LaYPd2In4(010) slab in Amm2, slab thickness = 9.1 Å by r2SCAN meta-GGA -> avg. NN distance rNN 2.812 angstrom, z_max − z_min of the slab's atomic positions 7.144 angstrom, minimum distance between any two atoms 2.721 angstrom
K2PdSe2 in Immm, neutral Se-on-Pd antisite, 35-atom cell, from the pure elements by r2SCAN meta-GGA -> defect formation energy 0.80 eV
Ti4TaN4 in I4/m by DFT (PBEsol) -> c33 485.1 GPa, c44 133.4 GPa, Poisson's ratio νH in the Hill approximation 0.254, isotropic aggregate VP 7.989 km s⁻¹, transverse elastic wave velocity in the polycrystal 4.588 km s⁻¹, Debye temperature (elastic) 694.1 K
Y2CuGa, slab cut parallel to the (110) plane, thickness ≈ 7 Å, Au substituted for the outermost Ga by DFT (PBEsol) -> density of states within about 0.2 eV of the Fermi energy 0.828 states/eV per atom